Calculated properties

Task: estimate the DFT-PBE result for neutral V_Hf in TiHfO4 in No. 51 (supercell of 24 atoms).
Answer: net spin moment of the cell 2 μB and largest spin moment on one atom 0.385 μB